Simulation summary

GGA-PBEsol gives Sn_Al in intermetallic SrTiPt2Al (I-4m2, #119) (1 in 5) an average DOS within approximately ±0.4 eV of the Fermi level of 0.865 states/eV per atom.
HSE06 hybrid DFT predicts that neutral Zr_Pb in zirconium lead selenide Zr5Pb3Se (P6_3/mcm, #193) (36-atom cell) has an average DOS within approximately ±0.4 eV of the Fermi level of 0.416 states/eV per atom.
r2SCAN meta-GGA predicts that the manganese iron boride MnFeB2 (Pmc2_1, #26) has an average DOS within approximately ±0.4 eV of the Fermi level of 0.456 states/eV per atom, a spin polarization near the Fermi level of -12.64 % and a maximum local spin moment of 2.327 Bohr magnetons.
HSE06 hybrid DFT predicts that Se_O (next to 1 Mo) in vanadyl molybdate (VMoO5) (Cm, #8) (1 in 20) has an average DOS within approximately ±0.4 eV of the Fermi level of 0.166 states/eV per atom.
HSE06 hybrid DFT gives the titanium palladium germanide Ti2Pd9Ge (P4/mmm, #123) an average DOS within approximately ±0.4 eV of the Fermi level of 0.185 states/eV per atom.
SCAN predicts that VCo2Ga (Fm-3m) has an average DOS within approximately ±0.4 eV of the Fermi level of 0.333 states/eV per atom and a maximum local spin moment of 1.132 Bohr magnetons.
AM05 gives neutral Zn_i in lanthanum zinc hafnium arsenide LaZnHfAs3 (P2_1/m, #11) (24-atom cell) an average DOS within approximately ±0.4 eV of the Fermi level of 0.255 states/eV per atom.
GAM predicts that Yb2Ni4As3P (Amm2, #38) has an average DOS within approximately ±0.4 eV of the Fermi level of 0.506 states/eV per atom and a mixing enthalpy with respect to I4/mmm YbNi2P2 and I4/mmm YbNi2As2 of 2.749 meV atom⁻¹.
MVS predicts that MgY2Sn9 (P4/mmm) has an average DOS within approximately ±0.4 eV of the Fermi level of 0.422 states/eV per atom.
GGA-PBEsol predicts that Ag6SiGeTe8 (Pm, #6) has an average DOS within approximately ±0.4 eV of the Fermi level of 0.472 states/eV per atom and a mixing enthalpy with respect to Pmn21 Ag3SiTe4 and Pmn21 Ag3GeTe4 of 0.241 meV atom⁻¹.
HSE12s gives Sb_Si (site 5 of 5) in Ru8GeSi7 (P4/mmm, #123) (7.14% Sb) an average DOS within approximately ±0.4 eV of the Fermi level of 0.121 states/eV per atom.
LAK gives neutral Al_Ta in intermetallic HfTaAl4 (F-43m, #216) (24-atom cell) an average DOS within approximately ±0.4 eV of the Fermi level of 0.420 states/eV per atom.
r2SCAN meta-GGA predicts that neutral Cu_i in titanium copper gallium nitride Ti4CuGaN2 (P-6m2, #187) (32-atom cell) has an average DOS within approximately ±0.4 eV of the Fermi level of 0.540 states/eV per atom.
MS-PBEl gives ScZrF6 (Fm-3m) an average DOS within approximately ±0.4 eV of the Fermi level of 0.629 states/eV per atom.
optB86b-vdW gives neutral Va_Fe in barium iron silicide BaFeSi3 (I4mm, #107) (25-atom cell) an average DOS within approximately ±0.4 eV of the Fermi level of 0.581 states/eV per atom.
HSE06 hybrid DFT gives Hf2Ta2C3N (Pmmm, #47) an average DOS within approximately ±0.4 eV of the Fermi level of 0.185 states/eV per atom.